First-principles data

Compound & Symmetry & Functional & Remark & Energy of mixing from NbSn2S4Se2 and NbSn2Te4Se2 in the C2/m structure [meV/atom] \\
\hline
NbSn2TeS3Se2 & Cm, no. 8 & r2SCAN & doubtful: it includes the strain energy of another functional's geometry & -1.385 \\